We ran PBE0-D3(BJ)//ωB97X-D3(BJ) on the gas-phase dissociation Htriaz → (CH3)2CHNN + NHiPr (parent molecule: 1,3-diisopropyltriazene) (remark: not checked against measurements) and found that its bond cleavage energy at 0 K is 1.99 eV. When the gas-phase dissociation IMe → C5H7N2 (SMILES [CH2]n1[c-][n+](C)cc1) + H (parent molecule: 1,3-dimethylimidazol-2-ylidene) is calculated with PBE0-D3(BJ)//ωB97X-D3(BJ) (remark: not checked against measurements), the bond cleavage energy at 0 K is 3.89 eV. When the unimolecular decomposition of WCl2(g) to WCl(g) and Cl(g) is calculated with r2SCAN-D4//ωB97X-D3(BJ) (remark: not checked against measurements; a ground state's spin is unsure), the bond cleavage energy at 0 K is 4.55 eV. When the gas-phase dissociation BCl(NEtMe) → BCl + NEtMe is calculated with B2GP-PLYP-D3(BJ)//ωB97X-D3(BJ) (remark: not checked against measurements), the bond cleavage energy at 0 K is 3.76 eV. We ran r2SCAN-D4//ωB97X-D3(BJ) on the gas-phase dissociation BrF3 → BrF2 + F (remark: not checked against measurements) and found that its bond cleavage energy at 0 K is 2.33 eV. We ran PBE0-D3(BJ)//ωB97X-D3(BJ) on the gas-phase dissociation O2CH → CO2 + H (parent molecule: the neutral radical of the formato ligand) (remark: not checked against measurements) and found that its bond cleavage energy at 0 K is -0.45 eV. When the gas-phase dissociation PH(NHMe)2 → PH(NHMe) + NHMe is calculated with B2GP-PLYP-D3(BJ)//ωB97X-D3(BJ) (remark: not checked against measurements), the bond cleavage energy at 0 K is 3.07 eV. When the unimolecular decomposition of SiHF3(g) to SiF3(g) and H(g) is calculated with PBE0-D3(BJ)//ωB97X-D3(BJ) (remark: not checked against measurements), the bond cleavage energy at 0 K is 4.04 eV. We ran CCSD(T)//ωB97X-D3(BJ) on the removal of NH2 from gaseous GeH(NH2)3 to leave GeH(NH2)2 (remark: not checked against measurements) and found that its bond cleavage energy at 0 K is 3.79 eV. When the gas-phase dissociation AlH(OSiMe3) → AlH + OSiMe3 is calculated with ωB97M-V//ωB97X-D3(BJ) (remark: not checked against measurements), the bond cleavage energy at 0 K is 4.10 eV. We ran r2SCAN-D4//ωB97X-D3(BJ) on the gas-phase dissociation IrCp(CO)(PH3) → IrCp(PH3) + CO (remark: not checked against measurements) and found that its bond cleavage energy at 0 K is 3.25 eV. When the gas-phase dissociation Rh(dmae) → Rh + dmae (dmae: 2-dimethylaminoethoxo) is calculated with B2GP-PLYP-D3(BJ)//ωB97X-D3(BJ) (remark: not checked against measurements; a ground state's spin is unsure; an atom's spin-orbit lowering may be too small), the bond cleavage energy at 0 K is 3.35 eV. We ran B2GP-PLYP-D3(BJ)//ωB97X-D3(BJ) on the gas-phase dissociation AlMe2(OMe) → AlMe2 + OCH3 (remark: not checked against measurements) and found that its bond cleavage energy at 0 K is 5.01 eV. We ran B2GP-PLYP-D3(BJ)//ωB97X-D3(BJ) on the gas-phase dissociation RuMeF3 → RuMeF2 + F (remark: not checked against measurements; a ground state's spin is unsure) and found that its bond cleavage energy at 0 K is 3.20 eV. We ran CCSD(T)//ωB97X-D3(BJ) on the gas-phase dissociation As(vinyl)3 → As(vinyl)2 + C2H3 (remark: not checked against measurements) and found that its bond cleavage energy at 0 K is 2.90 eV. When the unimolecular decomposition of RuClBr2(g) to RuBr2(g) and Cl(g) is calculated with ωB97M-V//ωB97X-D3(BJ) (remark: not checked against measurements), the bond cleavage energy at 0 K is 2.39 eV.